Simulation summary

gas-phase reaction ScCl3 → ScCl2 + Cl
functional: PBE0-D3(BJ)
remark: not checked against measurements
bond dissociation enthalpy at 298 K: 492.3 kJ/mol
reaction entropy change at 298 K, 1 bar: 135 J/(mol K)

a shorted capacitor of polar (Pca21) Hf0.5Zr0.5O2 (001) between W(110) electrodes, 8 cation planes thick, ordered alloy, bcc W strained to fit the film, abrupt single-domain model, polarization counted from cubic fluorite, with Al in place of all the outermost cations and 1/2 O removed for each outermost cation at its top interface, polarized away from the top interface
functional: LDA on r2SCAN+rVV10 geometries
remark: the same calculation in HSE06 missed its lab check
Φn (P pointing away from the interface): 2.02 eV
electron injection barrier at the electrode to which the polarization points: 1.64 eV
hole injection barrier at the electrode from which the polarization points away: 2.00 eV
hole barrier height for polarization directed toward the interface: 2.38 eV

monoclinic (P21/c) Hf0.5Zr0.5O2 with N on 1.56% of the anion sites and F on 1.56% of the anion sites, stress-free, one quasi-random Hf16Zr16O62NF cell
functional: r2SCAN meta-GGA
tr(ε^S)/3 (static, relative): 18.7
minimum principal value of the static relative permittivity tensor at fixed strain: 15.6
intermediate principal static dielectric constant (strain-clamped): 19.5
highest principal static relative permittivity at constant strain: 21.0

amorphous InGaZnO4, In atom (with a share of the trapped electrons; neighbours O at 2.17, 2.18, 2.22 and 2.25 Å; nearest metal In at 2.94 Å; 3.19 Å from the defect) at interstitial H (charge -1; as a hydroxyl; nearest metals Zn at 2.2 Å, Ga at 2.2 Å, Ga at 2.6 Å, Zn at 2.8 Å and In at 3.1 Å)
functional: r2SCAN meta-GGA
remark: a learned potential made the glass; metals trap two of the electrons, and in HSE06 such forms are almost never as stable as charge +1; includes a lasting rearrangement of the glass
s-electron gain inside the atomic sphere vs. the same atom with no defect: 0.08